Computed values

LiMgSc8Ag2Zn4 (P2/m) by DFT (r2SCAN) -> mean distance from Mg to its 14 nearest neighbours 3.137 Å, mean distance from Li to its 14 nearest neighbours 3.109 Å